Calculated properties

Q: What does ωB97X-D3(BJ) give for gaseous PMe2(NiPr2) (name: (diisopropylamino)dimethylphosphine)?
A: The Hirshfeld partial charge on phosphorus is 0.14 e, the Hirshfeld charge q(CH3) of each methyl ligand is -0.04 e and the summed Hirshfeld atomic charges of the diisopropylamido ligand is -0.06 e.